Simulation summary

HSE06 on r2SCAN geometries gives a Ga atom (bonded to 6 O; 2.67 Å from the defect) at interstitial H (charge +1; as a hydroxyl; nearest metals Ga at 2.5 Å, In at 2.6 Å, Ga at 2.6 Å, In at 2.6 Å and Ga at 2.7 Å) in amorphous InGaO_x (In/Ga = 1/5) (remark: such values missed their lab check; a learned potential made the glass) a C_Q(⁷¹Ga) of 9.2 MHz. r2SCAN with HSE06 band edges predicts that the point defect Sb(Al) in normal spinel MgAl2O4 has a zero-phonon energy for hole capture at a centre of charge 0 of 3.96 eV, a structural relaxation energy after a defect of charge 0 captures a hole of 1.35 eV, an average phonon energy ⟨ħω⟩ for hole trapping at a defect of charge 0 of 69 meV, a HR factor S, lower limit (h⁺ capture, charge state 0) of 19.5, a classical hole capture barrier from the configuration coordinate diagram (initial charge 0) of 1.27 eV and a full width at half maximum of the emission band at 300 K for hole capture at charge 0 of 0.77 eV. LAK ΔSCF on r2SCAN geometries gives a Zn atom (neighbours O at 1.97, 1.98 and 1.99 Å; H at 1.66 Å; nearest metal Zn at 2.80 Å; 1.66 Å from the defect) at interstitial H (charge -1; as H on metal; nearest metals Zn at 1.7 Å, Zn at 1.7 Å, Zn at 2.9 Å, Zn at 3.1 Å and Zn at 3.2 Å) in amorphous InZnO_x (In/Zn = 1/5) (remark: not checked against measurements; a learned potential made the glass; usually not the lowest form at this charge; without the cell's charged background, about 0.2 eV higher per unit of positive charge) a Zn 2p BE shift vs. mean Zn BE of the defect-free film of -0.02 eV. rev-vdW-DF2 predicts that HfCp(NMe2)3 adsorbed on bare C54-TiSi2(001) (0.64 intact molecules per nm²) (remark: not checked against measurements; partly dissociated, with a bond stretched by over 18%; the thin slab distorts; the surface is metastable, as it has a lower form; at best metastable, as a reacted form is lower in r2SCAN+rVV10) has a ΔE_ads (negative means binding) of -2.13 eV. HSE06-D3(BJ)//r2SCAN+rVV10 with a ωB97M-V cluster correction predicts that the etch step (*Ge)GeBr3 + HBr(g) → *GeH + GeBr4(g) (HBr breaking the last Ge-Ge back bond; once the site has reacted with 2 Br2) on germanium (100) surface in the 2×1 reconstruction with one bromine atom at each end of every dimer (in-plane cell area of 1.28 nm²) (remark: r2SCAN+rVV10 missed its lab check on barriers; a barrierless path may exist; a higher saddle may lie on the way; includes the strain of a crowded layer; other bonds change too; the saddle covers only a later part of the step) has an activation energy relative to the start of the reaction path of 1.12 eV and an E(TS) − E(separated reactants) of 0.07 eV. DFT-PBEsol gives the band of the antisymmetric deformation of CH3 bonded to Al (10 modes per cell) at the reacting site after the step O-SiMe3* + Al2Me6 → O-Al2Me5* + SiMe4 (earlier: SiMe3(NMe2) binds at O-H and loses NMe2 as HNMe2) on hydroxylated α-Al2O3(0001) surface with 15.3 bridging OH groups per nm² (simulation cell of 1.4 nm²) (remark: not checked against measurements; the product may have lower forms) an infrared intensity per cell for polarization perpendicular to the surface of 9.2 km/mol. binary-encounter-Bethe (BEB) theory on G0W0 levels//ωB97X-D3(BJ) predicts that gaseous ReI3 (name: rhenium triiodide) (remark: not checked against measurements) has a 70 eV total electron ionisation (EI) cross-section of 22.2 Å², a 100 eV total electron ionisation (EI) cross-section of 20.4 Å², a 200 eV total electron ionisation (EI) cross-section of 14.9 Å², a 500 eV total electron ionisation (EI) cross-section of 8.28 Å² and a 1000 eV total electron ionisation (EI) cross-section of 4.90 Å². ωB97X-D3(BJ) gives the gas-phase protolysis Al(CH3)(NH2)2 + NH3 → Al(NH2)3 + CH4 an entropy change of the reaction at 298 K and 1 bar of -21.5 J/(mol K) and a zero-point energy correction to the reaction enthalpy of -0.6 kJ/mol. DFT-r2SCAN predicts that an In atom (bonded to 7 O; to 6 O without the defect; 3.33 Å from the defect) at an O vacancy with one H 6.0 Å away (charge -1; as H on metal; the missing O was bonded to 1 In and 2 Ga; the metals nearest to the vacant site are In at 2.0 Å, Zn at 2.3 Å, Ga at 2.5 Å, Ga at 3.0 Å and In at 3.1 Å) in amorphous In-Ga-Zn-O (In:Ga:Zn = 2:3:1) (remark: not checked against measurements; a learned potential made the glass; it may ionize in a larger cell; metals trap two of the electrons, and in HSE06 such forms are almost never as stable as charge +1; without the cell's charged background, about 0.2 eV higher per unit of positive charge; with the core hole its sign may differ) has an initial-state In 1s core-level binding energy shift relative to the In average in the defect-free film of 0.06 eV and an initial-state In 1s core-level shift (CLS) from the same atom's binding energy in the pristine structure of -0.08 eV. DFT-r2SCAN predicts that an O atom (bonded to 1 In and 2 Ga; 2.42 Å from the defect) at interstitial H (charge -1; as H on metal; nearest metals Ga at 1.7 Å, Ga at 1.8 Å, Ga at 2.7 Å, Ga at 2.9 Å and Zn at 3.2 Å) in amorphous In-Ga-Zn-O (In:Ga:Zn = 1:4:1) (remark: not checked against measurements; a learned potential made the glass; usually not the lowest form at this charge; without the cell's charged background, about 0.2 eV higher per unit of positive charge; with the core hole its sign may differ) has an initial-state O 1s core-level binding energy shift relative to the O average in the defect-free film of -0.27 eV and an initial-state O 1s core-level shift (CLS) from the same atom's binding energy in the pristine structure of -0.33 eV. HSE06 ΔSCF on r2SCAN+rVV10 geometries gives an F atom (bonded to C; one of 5 alike) of intact adsorbed hexafluoroacetylacetone (enol) on amorphous HfO2 with 6.7 OH per nm² (coverage 0.84 per nm²) (remark: not checked against measurements; one small patch, and a learned potential made the glass; at best metastable, as a reacted form is lower; a bond of the surface opens) a core-level F 1s binding-energy shift relative to F bonded to C in gaseous Hhfac, a mean over 5 such atoms of -1.51 eV. r2SCAN ΔSCF on r2SCAN+rVV10 geometries predicts that a C atom (in C5H7O2; bonded to 3 H and C; one of 2 alike) of reacted acetylacetone (enol) (split into C5H7O2 (on Zn) and H (on O)) on bare wurtzite ZnO(10-10) surface (adsorbed at an areal density of 0.75/nm²) (remark: not checked against measurements; other products may be lower) has a C 1s BE shift relative to the free Hacac molecule (C bonded to 3 H and C), 2-atom average of -0.78 eV, an initial-state part of the C 1s shift (relative to C bonded to 3 H and C in gaseous Hacac, a mean over 2 such atoms) of 0.41 eV and a final-state (screening) part of the C 1s shift (relative to C bonded to 3 H and C in gaseous Hacac, a mean over 2 such atoms) of -1.19 eV. DD-RSH-CAM gives the point defect Rh(Ga) in zincblende GaP (remark: less sure for a partly filled d or f shell) a (+/0) charge transition level above the VBM of 0.47 eV, a (+/0) charge transition level below the CBM of 1.85 eV, a (0/−) charge transition level above the VBM of 1.29 eV, a (0/−) charge transition level below the CBM of 1.02 eV, a (−/2−) charge transition level above the VBM of 1.62 eV and a (−/2−) charge transition level below the CBM of 0.69 eV. DFT-HSE06 gives In_P defect close to the pseudomorphic In0.5Ga0.5As-on-InP(001) interface (distance from interface 1 into InP = 8.1 Å, 4 bonds to In) (remark: one site in one model) a total spin magnetisation in charge state +2 of 0.00 μ_B, a nearest-neighbour distance of the In atom (In–In), q = +2 of 2.732 Å and a Q(In) from IAO analysis, charge state +2 of 0.13 e. r2SCAN on HSE06 geometries gives a Li(Ga)-H(i) pair in monoclinic Ga2O3 (charge +1, spin 1, on the Ga site with 4 O at a mean 1.84 Å, about Cs symmetry, nucleus: O with 1 Li at 1.88 Å and 2 Ga at 1.89 to 2.00 Å, with the most spin, mean of 2 alike) (remark: in a test radical the isotropic part was over 25% off the all-electron value) an a_iso(¹⁷O) of -51.2 MHz and an anisotropic part b of the ¹⁷O hyperfine interaction (A∥ = a_iso + 2b) of -56.3 MHz. rev-vdW-DF2 predicts that Ru(Me-amd)2(CO)2 adsorbed on Ru(0001) precovered with 5.0 H per nm² (1.59 nm² cell, Me-amd: N,N'-dimethylacetamidinate) (remark: this method missed its lab check on clean surfaces; the search may have missed a lower arrangement of the layer) has a binding energy to the surface (negative if bound) of -4.52 eV and a change in adsorbate binding energy from the clean surface (positive = weakened, negative = strengthened) of 0.20 eV.